DFT (PBE) run on La6Fe6P17 [I-43m] finished: energy of formation = -0.78 eV/atom
DFT (r2SCAN) run on AgCu2Sn [#187] (remark: doubtful: it includes the strain energy of another functional's geometry) finished: energy of formation = 0.29 eV/atom
DFT-LDA run on ordered In0.875Al0.125N [#8] (remark: doubtful: it includes the strain energy of another functional's geometry) finished: energy of formation = -0.37 eV/atom
MACE-MPA-0 (machine-learned potential) run on PbGe2SiSe5 [Cm] finished: energy of formation = -0.22 eV/atom
MACE-MPA-0 (machine-learned potential) run on Fe6CoNi [P4/mmm] finished: energy of formation = 0.00 eV/atom
DFT (PBE) run on Mn6IrGe4 [#166] finished: energy of formation = 0.02 eV/atom
PET-MAD-S 1.6+D3(BJ) (machine-learned potential) run on HfSiC2 [#186] finished: energy of formation = -0.21 eV/atom
DFT (r2SCAN) run on KLaHf2O6 [#121] finished: energy of formation = -3.52 eV/atom